Computed values

| crystal | symmetry | system | functional | remark | result |
|---|---|---|---|---|---|
| monoclinic HfO2 | P21/c | Al on Hf's site next to interstitial F, charge -1, spin 1/2, about C1 symmetry, nucleus: O with 1 O at 2.07 Å and 3 Hf at 2.08 to 2.16 Å, 2.07 Å from the atom with the most spin | DD-PBE0 on HSE06 geometries | this charge is never the stable one | a_iso(¹⁷O) -50.2 MHz; anisotropic ¹⁷O hyperfine coupling constant b (A∥ = a + 2b) -60.2 MHz; nuclear quadrupole coupling constant of ¹⁷O -3.98 MHz; site spin magnetisation (Voronoi-cell integration) 0.356 electrons |
| low-density a-InGaZnO4 model with ρ = 5.53 g·cm⁻³ | - | O atom (bonded to 1 In, 1 Ga and 2 Zn; 2.80 Å from the defect) at an O vacancy holding one H (charge +1; as H on metal; the missing O was bonded to 1 Ga and 3 Zn; nearest metals Ga at 1.9 Å, Zn at 2.1 Å, Zn at 2.7 Å, Zn at 3.3 Å and Zn at 3.4 Å) | r2SCAN | such values missed their lab check; a learned potential made the glass | C_Q (e²qQ/h) of ¹⁷O 1.62 MHz; asymmetry parameter of the nuclear quadrupole interaction 0.64 |